Computed values

With r²SCAN, we obtain for an O atom (bonded to 3 In; 2.46 Å from the defect) at an O vacancy (charge +2; the missing O was bonded to 3 In and 1 Ga; nearest metals In at 2.1 Å, Ga at 2.3 Å, In at 2.5 Å, In at 3.0 Å and Ga at 3.3 Å) in non-crystalline InGaZnO4 (remark: not checked against measurements; a learned potential made the glass; includes a lasting rearrangement of the glass; without the cell's charged background, about 0.2 eV higher per unit of positive charge; with the core hole its sign may differ) an initial-state O 1s binding-energy shift (relative to its element's mean in the defect-free film) of 0.24 eV and an initial-state O 1s binding-energy shift (relative to the same atom without the defect) of 0.67 eV.
With r²SCAN, we obtain for an O atom (bonded to 1 In, 1 Ga and 1 Zn; 3.13 Å from the defect) at interstitial H (charge -1; as H on metal; nearest metals Zn at 1.8 Å, In at 1.9 Å, Zn at 2.4 Å, In at 3.3 Å and Zn at 3.4 Å) in amorphous In-Ga-Zn oxide (In:Ga:Zn = 2:1:2) (remark: not checked against measurements; a learned potential made the glass; usually not the lowest form at this charge; without the cell's charged background, about 0.2 eV higher per unit of positive charge; with the core hole its sign may differ) an initial-state O 1s binding-energy shift (relative to its element's mean in the defect-free film) of 0.38 eV and an initial-state O 1s binding-energy shift (relative to the same atom without the defect) of -0.02 eV.
With r²SCAN, we obtain for an O atom (bonded to 1 In and 4 Zn; to 1 In and 3 Zn without the defect; 3.08 Å from the defect) at an O vacancy holding one H (charge +1; as H on metal; the missing O was bonded to 2 In and 2 Zn; nearest metals In at 2.1 Å, Zn at 2.2 Å, In at 2.5 Å, Zn at 2.7 Å and Zn at 2.7 Å) in amorphous In-Zn-O with In:Zn = 1:3 (remark: not checked against measurements; a learned potential made the glass; without the cell's charged background, about 0.2 eV higher per unit of positive charge; with the core hole its sign may differ) an initial-state O 1s binding-energy shift (relative to its element's mean in the defect-free film) of 0.46 eV and an initial-state O 1s binding-energy shift (relative to the same atom without the defect) of 0.02 eV.
With r²SCAN, we obtain for an O atom (bonded to 2 In and 2 Ga; 2.36 Å from the defect) at an O vacancy holding two H (charge +2; as one H on metal and a hydroxyl; the missing O was bonded to 1 In, 1 Ga and 2 Zn; nearest metals Ga at 1.7 Å, Zn at 2.1 Å, Zn at 2.3 Å, In at 2.8 Å and Ga at 3.5 Å) in amorphous multicomponent oxide with In, Ga and Zn cations in a mole ratio of 1:3:2 (remark: not checked against measurements; a learned potential made the glass; without the cell's charged background, about 0.2 eV higher per unit of positive charge; with the core hole its sign may differ) an initial-state O 1s binding-energy shift (relative to its element's mean in the defect-free film) of 0.68 eV and an initial-state O 1s binding-energy shift (relative to the same atom without the defect) of 0.28 eV.
With r²SCAN, we obtain for an O atom (bonded to 3 In and 1 Zn; 3.72 Å from the defect) at interstitial H (charge +1; as a hydroxyl; nearest metals Ga at 2.4 Å, In at 2.6 Å, In at 2.9 Å, In at 3.1 Å and In at 3.3 Å) in amorphous multicomponent oxide with In, Ga and Zn cations in a mole ratio of 10:1:1 (remark: not checked against measurements; a learned potential made the glass; includes a lasting rearrangement of the glass; without the cell's charged background, about 0.2 eV higher per unit of positive charge; with the core hole its sign may differ) an initial-state O 1s binding-energy shift (relative to its element's mean in the defect-free film) of 0.43 eV and an initial-state O 1s binding-energy shift (relative to the same atom without the defect) of 0.07 eV.
Calculations on an O atom (bonded to 3 Ga; 2.60 Å from the defect) at interstitial H (charge -1; as H on metal; nearest metals Ga at 1.5 Å, Ga at 2.9 Å, Ga at 2.9 Å, Ga at 3.0 Å and Ga at 3.0 Å) in non-crystalline Ga2O3 with r²SCAN (remark: not checked against measurements; a learned potential made the glass; usually not the lowest form at this charge; includes a lasting rearrangement of the glass; without the cell's charged background, about 0.2 eV higher per unit of positive charge; with the core hole its sign may differ) yield an initial-state O 1s binding-energy shift (relative to its element's mean in the defect-free film) of 0.19 eV and an initial-state O 1s binding-energy shift (relative to the same atom without the defect) of 0.22 eV.
Calculations on an O atom (bonded to 1 In and 3 Zn; 2.83 Å from the defect) at an O vacancy holding two H (charge 0; as two H on metals; the missing O was bonded to 1 In and 3 Zn; nearest metals Zn at 1.9 Å, Zn at 2.1 Å, Zn at 2.3 Å, In at 2.6 Å and Zn at 3.1 Å) in amorphous multicomponent oxide with In, Ga and Zn cations in a mole ratio of 1:1:4 with r²SCAN (remark: not checked against measurements; a learned potential made the glass; with the core hole its sign may differ) yield an initial-state O 1s binding-energy shift (relative to its element's mean in the defect-free film) of -0.12 eV and an initial-state O 1s binding-energy shift (relative to the same atom without the defect) of 0.17 eV.
Calculations on an O atom (bonded to 1 In and 3 Zn; 2.65 Å from the defect) at an O vacancy (charge +2; the missing O was bonded to 1 In and 3 Zn; nearest metals Zn at 1.8 Å, Zn at 2.4 Å, Zn at 2.5 Å, Zn at 2.9 Å and In at 3.2 Å) in amorphous multicomponent oxide with In, Ga and Zn cations in a mole ratio of 5:1:6 with r²SCAN (remark: not checked against measurements; a learned potential made the glass; without the cell's charged background, about 0.2 eV higher per unit of positive charge; with the core hole its sign may differ) yield an initial-state O 1s binding-energy shift (relative to its element's mean in the defect-free film) of -0.28 eV and an initial-state O 1s binding-energy shift (relative to the same atom without the defect) of -0.19 eV.
With r²SCAN, we obtain for an O atom (of a hydroxyl; neighbours In at 2.25 Å (which has 5 O), In at 2.31 Å (5 O), In at 2.50 Å (5 O); H at 0.973 Å; 0.97 Å from the defect) at interstitial H (charge -1; as a hydroxyl; nearest metals In at 2.6 Å, Zn at 2.6 Å, In at 2.6 Å, Zn at 2.7 Å and In at 2.9 Å) in amorphous In-Zn oxide (In:Zn = 1:1) (remark: not checked against measurements; a learned potential made the glass; it may ionize in a larger cell; metals trap two of the electrons, and in HSE06 such forms are almost never as stable as charge +1; without the cell's charged background, about 0.2 eV higher per unit of positive charge; with the core hole its sign may differ) an initial-state O 1s binding-energy shift (relative to its element's mean in the defect-free film) of 0.57 eV and an initial-state O 1s binding-energy shift (relative to the same atom without the defect) of 0.91 eV.
With r²SCAN, we obtain for an O atom (bonded to 3 In; to 4 In without the defect; 3.76 Å from the defect) at interstitial H (charge +1; as a hydroxyl; nearest metals In at 2.6 Å, In at 2.6 Å, In at 2.7 Å, In at 3.1 Å and In at 3.3 Å) in non-crystalline In2O3 (remark: not checked against measurements; a learned potential made the glass; without the cell's charged background, about 0.2 eV higher per unit of positive charge; with the core hole its sign may differ) an initial-state O 1s binding-energy shift (relative to its element's mean in the defect-free film) of -0.20 eV and an initial-state O 1s binding-energy shift (relative to the same atom without the defect) of -0.30 eV.